* SiC2P4 (space group Pn-3m): HSE06 calculated band gap 0.0 eV
* Nb2MoCo (space group P4/mmm), +3.6% uniaxial strain along [001]: HSE06 magnetic moment per atom 0.4 μ_B/atom